AgHg2GaS4 in Pmn21 / r2SCAN+rVV10 / computed least direct gap: 0.62 eV
Ba3Ag2S4 in C2/m / HSE06 / computed least direct gap: 2.64 eV